Calculated properties

Task: estimate the the Boltzmann equation for a metal (r2SCAN, scaled by Ziman's formula, with PBEsol's spin-orbit correction) result for HfZnAl2 in P4/mmm (spin-orbit: if heavy).
Answer: phonon-limited resistivity at 77 K from the Ziman formula (r2SCAN, including any spin-orbit correction) 0.80 μΩ cm

Task: estimate the r2SCAN+U result for PbCoSiO4 in P63.
Answer: formation energy -2.10 eV/atom

Task: estimate the r2SCAN+rVV10 result for GaAlSe3 in R3m.
Answer: bulk modulus 41 GPa

Task: estimate the HSEsol result for K2Cu4O3 in I-4m2.
Answer: formation energy -0.82 eV/atom

Task: estimate the GGA-PBEsol result for TiFe6Co in I4/mmm.
Answer: phonon-limited electrical resistivity at 300 K in the lowest-resistivity direction 10.39 μΩ cm, average current spin polarisation with electron–phonon scattering alone 6 %, magnitude of the mean phonon-limited current spin polarization 6 % and maximum spin polarization of the phonon-limited current over all directions 15 %

Q: What does GGA-PBEsol give for Au4Be3 in Im-3m?
A: The calculated electronic band gap is 0.00 eV.

Task: estimate the r²SCAN result for Ca2MgZn4ON4 in P21/m.
Answer: magnetic moment 0.00 μ_B/atom

Q: What does Boltzmann equation in r2SCAN+rVV10 give for PtSiS in Pbca?
A: The coherence fraction κC/(κP + κC) at 300 K from r2SCAN BTE calculations is 0.41 %, the ratio of κL in the most conductive direction to that in the least conductive at 300 K (Boltzmann transport, r²SCAN) is 1.92, the smallest principal value of the lattice thermal conductivity tensor at 300 K from the Boltzmann transport equation with r²SCAN is 20.63 W/(m K), the mean relative spectral width of the phonon modes at 300 K from Boltzmann transport theory at the r²SCAN level is 0.26 % and the direction-averaged lattice thermal conductivity κL at 300 K from dispersion-corrected r2SCAN is 32.0 W/(m K).